Simulation summary

Compound & Symmetry & System & Functional & Result \\
\hline
Li2CuSb & F-43m & - & r2SCAN+rVV10 & ρ 5.36 g/cc; energy relative to competing phases 32 meV atom⁻¹; cohesive energy of the solid 3.01 eV per atom \\
HfAuSi & Pnma & - & DFT (r2SCAN) & magnetic moment 0.0 μ_B/atom \\
sulvanite-type Cu$_3$Se$_4$Ta & P$\bar{4}$3m, no. 215 & - & DFT-PBE & formation enthalpy -0.5 eV per atom \\
NiSi$_3$Y & Cmcm, no. 63 & - & DFT (r2SCAN) & G-modulus 94 GPa; modulus of elasticity 226 GPa \\
B$_2$Eu$_3$O$_6$ & R$\bar{3}$, no. 148 & - & DFT (r2SCAN) & largest atomic magnetic moment 6.79 Bohr magnetons; magnetic polarization J 1.62 T; absolute value of the spin polarization at E$_F$ 93 %; ferromagnetic stabilization energy relative to the lowest competing magnetic order 13 meV per magnetic atom \\
Ca$_2$FeMnO$_5$ & Ima2, no. 46 & - & r2SCAN+U & magnetic moment 0.0 μ_B/atom \\
RbCd4Tl & Cmcm & - & DFT (r2SCAN) & ρ 6.92 g/cc; energy relative to competing phases 39 meV atom⁻¹; cohesive energy of the solid 1.26 eV per atom; density of states at the Fermi level 0.46 per eV per atom \\
Co$_3$P & I$\bar{4}$, no. 82 & - & DFT (r2SCAN) & relative volume expansion due to spin polarization 3.83 %; magnetic deformation parameter (Σ$_M$) 0.97 % \\
F$_6$LiSb & P$\bar{3}$1c, no. 163 & - & DFT-PBE & magnetic moment 0.0 μ_B/atom \\
BaMnO$_6$Te & Imma, no. 74 & - & r2SCAN+U & formation enthalpy -1.9 eV per atom \\
FeIr$_3$Mn$_4$N & P4/mmm, no. 123 & - & DFT (r2SCAN) & magnetic moment 0.3 μ_B/atom \\
KVWBr6 & P3 & - & r2SCAN+U & ρ 4.07 g/cc; energy relative to competing phases 14 meV atom⁻¹ \\
Co$_2$F$_7$Rb & P4/mbm, no. 127 & - & DFT (r2SCAN) & computed E$_{gap}$ 0.8 eV \\
Au$_2$CaGa$_2$ & P4/nmm, no. 129 & - & DFT (r2SCAN) & volume per atom 20 Å³ per atom \\
CuS$_3$Ta & Cm, no. 8 & nonmagnetic calculation & DFT (r2SCAN) & formation enthalpy -0.9 eV per atom \\
Nb$_2$RbRe$_3$Te$_6$W & Pm, no. 6 & - & DFT (r2SCAN) & ρ 7.46 g/cc; cohesive energy of the solid 4.87 eV per atom \\
CeO$_6$Th$_2$ & P$\bar{3}$m1, no. 164 & temperature: 2400 & PET-OMat & average linear CTE (300–2400 K, MD with a universal MLIP) 17.6 ppm/K; difference between the highest and lowest axial thermal expansion coefficients over 300–2400 K from molecular dynamics with a universal machine-learning potential 0.7 ppm/K \\
CaF$_8$Sc$_2$ & C222, no. 21 & - & hybrid DFT (HSE06) & volume per atom 20 Å³ per atom \\
NaTl2LuF6 & C2/m & gap: HSE06, wavelength: 589, thickness: 500 & r2SCAN with independent particles and HSE06's gap, at 589 nm & sub-direct-gap refractive index n(589 nm) 1.74; double refraction at 589 nm (if that is longer than the direct-gap wavelength) 0.002 \\
Cl$_4$Mo & P2/m, no. 10 & - & r2SCAN+rVV10 & computed E$_{gap}$ 0.0 eV \\
NOsRe$_3$ & P$\bar{6}$m2, no. 187 & - & DFT (r2SCAN) & formation enthalpy -0.1 eV per atom \\
(AsCl3)(BrCl)(Cl2) & P-1 & - & r2SCAN+rVV10 & magnetic moment 0.0 μ_B/atom \\
Ba$_2$F$_5$IMn & C2/m, no. 12 & element: Mn & r2SCAN+U+V & average linear-response Hubbard U (r2SCAN) 4.74 eV; average metal–ligand intersite Hubbard V from linear response (r2SCAN) 1.50 eV \\
CuF$_6$FeK$_2$ & I4/mmm, no. 139 & - & DFT (r2SCAN) & volume per atom 14 Å³ per atom \\